First-principles data

We ran LDA on B2 NiMn in Pm-3m (+2% biaxial strain in the (001) plane) and found that its magnetic moment is 2.2 μB/atom.
When Ba2TaOsO6 in P4/mmm is calculated with GGA-PBEsol (remark: doubtful), the magnetic moment is 0.0 μB/atom.
When La2Mn3AuSi4 in P-4m2 (ε_biax = +1.5% in the (001) plane) is calculated with GGA-PBEsol, the magnetic moment is 0.6 μB/atom.
We ran LDA on MoVS4 in P-3m1 (+1% [1-100] uniaxial strain) and found that its magnetic moment is 0.1 μB/atom.
We ran GGA-PBEsol on SrInCrO4 in I4mm (remark: not the ground state) and found that its magnetic moment is 0.4 μB/atom.
We ran GGA-PBE on nickel in Fm-3m and found that its magnetic moment is 0.6 μB/atom. Experiment gives it a saturation moment per atom of 0.606 μB (extrapolated to 0 K).
We ran GGA-PBE on VRuC in Pmma and found that its magnetic moment is 0.0 μB/atom.
We ran GGA-PBE on PtIrAgCu in P3m1 (remark: doubtful) and found that its magnetic moment is 0.1 μB/atom.